First-principles data

* FeNi2Zn intermetallic in Pmmm, (110) facet, film thickness 8.1 Å: MACE-MPA-0 (machine-learned potential) E_surf 1.63 J/m^2
* W3Mo intermetallic in Cmmm: GGA-PBE (remark: doubtful: it includes the strain energy of another functional's geometry) ΔEf 0.01 eV atom⁻¹
* ZnCdSSe in P3m1: GGA-PBE volume per atom 24.8 A^3/atom
* Ga2NAs in P3m1: r2SCAN meta-GGA (remark: doubtful: it includes the strain energy of another functional's geometry) ΔEf -0.18 eV atom⁻¹
* Si2N2O in Cmc21, (010) surface, 11.0 Å film: GGA-PBEsol E_surf 2.19 J/m^2
* Al2PAs (11-20) in R-3m, film thickness 16.4 Å: r2SCAN meta-GGA work function 4.75 eV
* gallium indium nitride GaIn3N4 in P-43m, neutral missing In atom (VIn), supercell size: 32 atoms, reference: pure elements: SevenNet-0 (machine-learned potential) ΔEf 6.12 eV
* Pt2NCl in P-4m2, Te substituting for Cl (TeCl), site fraction 1/8: GGA-PBEsol lattice constant a 3.053 angstrom, unit-cell parameter c 6.562 angstrom, relative change in volume per atom 1.915 %
* AsSbSe2Te in R3m, sheet, 1 layer: DFT-LDA (remark: doubtful) electron affinity (EA) 4.73 eV
* In4Se3S in P3m1, neutral missing S atom (VS), 32 atoms/cell: PBE0@PBE calculated widest gap in the density of states around EF 1.338 eV, calculated E_gap (HOMO-LUMO) 1.338 eV
* bismuth telluride (Bi2Te3) in R-3m, atomically thin sheet, 3 ML: PBE+D3(BJ) ionization potential (IP) 4.88 eV; vs expt.: Bi2Te3 (R-3m): ionisation energy 5.3 eV (photoemission threshold)
* Li3BaGaTe4 in P-43m, neutral Li vacancy, 36-atom cell: GGA-PBEsol average outward relaxation of the first-neighbor shell around the defect 0.230 angstrom, max. displacement of host atoms 0.937 angstrom
* AlGa2As2Sb (100) in Pmn21, film thickness 8.2 Å: DFT-LDA ionization potential (IP) 5.02 eV
* β-Si3N4 in P63/m, (0001) surface, 5.8 Å film: vdW-DF-C09 electron affinity (EA) 3.93 eV; vs expt.: Si3N4 (amorphous): electron affinity 2.1 eV
* scandium aluminum nitride Sc2AlN3 in I4/mmm, (110) facet, film thickness 11.0 Å: rev-vdW-DF2 ionization potential (IP) 3.92 eV
* anatase-type zirconia (110) in I41/amd, film thickness 7.0 Å: GGA-PBEsol (remark: doubtful: it includes the strain energy of another functional's geometry) E_surf 1.72 J/m^2; vs expt.: ZrO2 (monoclinic, P21/c): mean surface energy 3.4 J/m² (surface enthalpy, anhydrous surface, averaged over facets, calorimetry on nanoparticles)
* RuNi in C2/m, (100) surface, 16.7 Å film: DFT-LDA mean nearest-neighbour distance 2.503 angstrom, slab thickness between the outermost nuclei 14.59 angstrom, shortest interatomic distance 2.499 angstrom
* PtSSe, atomically thin sheet: GGA-PBEsol (remark: doubtful) ionization potential (IP) 6.32 eV
* iron (Fe), slab cut parallel to the (110) plane, with a thickness of about 11 Å: GGA-PBEsol (remark: doubtful) work function 4.53 eV
* SnCdSi2O7 in C2: DFT-LDA calculated widest gap in the density of states around EF 2.666 eV, calculated E_gap (HOMO-LUMO) 2.666 eV
* InGaAl4N6 in P3m1, neutral Al vacancy (site 2 of 4), 36-atom cell: GGA-PBEsol (remark: doubtful: the moment doesn't fit the electron count, so bands are partly filled on this k-mesh) net spin magnetisation per cell 2.363 μ_B, maximum spin magnetic moment on a single atom 0.483 μ_B
* rock-salt PbTe in Fm-3m, neutral Te vacancy, 32-atom cell, Te-rich: GGA-PBE ΔEf 1.95 eV
* alpha-cristobalite germanium dioxide (100), film thickness 9.9 Å: HSE06@PBE electron affinity (EA) 4.56 eV
* YSc4N5 in Immm, Ti substituting for Sc (site 1 of 2), 25% Ti: r2SCAN meta-GGA lattice constant a 3.181 angstrom, lattice constant b 4.554 angstrom, unit-cell parameter c 16.06 angstrom, average bond length at the dopant site (6 nearest neighbors) 2.199 angstrom, relative change in volume per atom -4.125 %